Computed values

r2SCAN gives O6 S1 Si3 (P2$_1$, no. 4) a magnetic moment of 0.00 Bohr magnetons per atom. PBEsol gives Ge1 Ir1 (Pnma, no. 62) a modulus of rigidity of 63 GPa and a Young's modulus (Y) of 170 GPa. PBEsol predicts that ZrRh2Bi (I4/mmm) has a bulk modulus K of 171 GPa. r2SCAN+rVV10 predicts that Sc1 Te4 Zn2 (P$\bar{3}$m1, no. 164) has an electronic DOS g(E$_F$) of 0.466 per eV per atom. r2SCAN gives Be19 S19 Si1 (P3, no. 143) a formation energy of -1.10 eV atom⁻¹. optB86b-vdW predicts that K2VSbSe2S3 (P21/m) has a ρ of 3.24 g/cm3 and an energy relative to the most stable decomposition products of 60 meV/atom. r2SCAN gives O8 Os1 P2 Rb1 (C2/m, no. 12) a ρ of 4.36 g/cm3, an energy relative to the most stable decomposition products of -2 meV/atom and an atomization energy per atom of 5.21 eV atom⁻¹. a learned potential (on structures that it relaxed and DFT didn't) predicts that Mg1 O3 V1 (P$\bar{1}$, no. 2) (ion: Li, by: interstitial, directions: 1) has a MLFF-predicted migration energy E$_m$ of Li_i along the easiest route of 1.31 eV. r2SCAN gives B7 Si1 Ta1 Ti3 (Cmcm, no. 63) (element: Si) a surface energy of the most stable facet and termination of 1.71 J/m2, an electron work function for the energetically most favorable surface orientation and termination of 4.57 eV and a silicon share of the lowest-energy facet viewed down the surface normal of 40 %. r2SCAN, under hydrostatic pressure gives Cd2 Cu1 In1 S4 (I$\bar{4}$2m, no. 121) a bulk modulus under hydrostatic pressure of 66 GPa. r2SCAN predicts that F1 Li1 Mg1 O1 (P4/nmm, no. 129) has a V/N of 8.8 A^3/atom. r2SCAN predicts that the (011) surface of Ga3 O6 Sc1 (Pna2$_1$, no. 33) has a surface formation energy of 1.15 J/m2. r2SCAN gives As1 Bi1 O4 (I4$_1$/amd, no. 141) an electron effective mass m* of 1.35 m0. r2SCAN+rVV10 predicts that Zn15RhTe16 (I-43m) has a modulus of rigidity of 25 GPa and a Young's modulus (Y) of 64 GPa. r2SCAN gives MgZnO2 (Fd-3m) a hydrogenic donor binding energy of 21.43 meV, a donor Bohr radius of 21.2 Å and a static dielectric constant for point-charge screening of 15.7. r2SCAN+DMFT at 600 K with a fixed double counting, paramagnetic gives Al1 Se4 V2 (P2$_1$/m, no. 11) (double counting: fixed, kelvin: 600) a PM-state E$_{gap}$ (DMFT) of 0.0 eV, a maximum persistent local magnetic moment along one axis in the paramagnetic state (DMFT) of 2.75 μB and a largest DMFT instantaneous local moment m$_{inst}$ along the spin quantisation axis of 2.94 μB. r2SCAN predicts that the (121) surface of La1 Pd3 Si1 (Imma, no. 74) has a workfunction of 3.75 eV. r2SCAN+rVV10 predicts that As1 Mg6 N2 P1 (Imm2, no. 44) has a V/N of 14.6 A^3/atom. r2SCAN gives N15 O4 Ta4 Ti13 (P$\bar{3}$m1, no. 164) a ρ of 7.37 g/cm3, an energy relative to the most stable decomposition products of 72 meV/atom, an atomization energy per atom of 6.86 eV atom⁻¹ and an electronic DOS g(E$_F$) of 0.37 per eV per atom. r2SCAN predicts that NiSiO3 (P21/c) has a modulus of rigidity of 73 GPa and a Young's modulus (Y) of 185 GPa. r2SCAN gives Nb2 O4 Rb1 (Pmmn, no. 59) (remark: the magnetic order is undecided) a maximum local moment m$_{max}$ of 0.15 μB, a μ_0M_s of 0.00 T, a magnitude of the spin polarization at the Fermi level of 90 % and an energy by which FM order is favored over the best competing order of 0.1 meV per magnetic atom. r2SCAN gives Ba1 Ni1 Si1 (P2$_1$3, no. 198) a modulus of rigidity of 32 GPa and a Young's modulus (Y) of 84 GPa. r2SCAN gives the (001) surface of As1 B1 Ge6 Ni16 Pt16 Si24 (P1, no. 1) (spin-unpolarized) a surface formation energy of 0.88 J/m2. r2SCAN predicts that the (11$\bar{1}$) surface of Ba1 Ca1 Pd4 Si4 (C2, no. 5) has a surface formation energy of 0.87 J/m2.